When CeRu2B2 (Fddd) is calculated with r2SCAN meta-GGA, the absorption of a small sphere in water (400 to 700 nm) is 12 μm²/μm³ and the absorption of a small sphere in water (700 to 1350 nm) is 4.3 μm²/μm³.
We ran r2SCAN meta-GGA on La6Al2CO (Fm-3m) and found that its absorption of a small sphere in water (400 to 700 nm) is 22 μm²/μm³ and its absorption of a small sphere in water (700 to 1350 nm) is 3.9 μm²/μm³.
We ran r²SCAN+rVV10 on Y5Te5Se2 (C2/m) and found that its absorption of a small sphere in water (400 to 700 nm) is 3.5 μm²/μm³ and its absorption of a small sphere in water (700 to 1350 nm) is 4.2 μm²/μm³.
We ran r2SCAN meta-GGA on YCoNi (P-6m2) and found that its absorption of a small sphere in water (400 to 700 nm) is 12 μm²/μm³ and its absorption of a small sphere in water (700 to 1350 nm) is 3.7 μm²/μm³.
When Sc3Zr2Ag (P4/mmm) is calculated with r2SCAN meta-GGA, the absorption of a small sphere in water (400 to 700 nm) is 19 μm²/μm³ and the absorption of a small sphere in water (700 to 1350 nm) is 5.6 μm²/μm³.
When MgSc2Zr3N6 (C2/m) is calculated with r2SCAN meta-GGA, the absorption of a small sphere in water (400 to 700 nm) is 9.7 μm²/μm³ and the absorption of a small sphere in water (700 to 1350 nm) is 32 μm²/μm³.
When BaPuO2 (R-3m) is calculated with r²SCAN+U, the absorption of a small sphere in water (400 to 700 nm) is 34 μm²/μm³ and the absorption of a small sphere in water (700 to 1350 nm) is 17 μm²/μm³.
We ran r2SCAN meta-GGA on ScRu4ZnGa2 (P4/mmm) and found that its absorption of a small sphere in water (400 to 700 nm) is 16 μm²/μm³ and its absorption of a small sphere in water (700 to 1350 nm) is 6.9 μm²/μm³.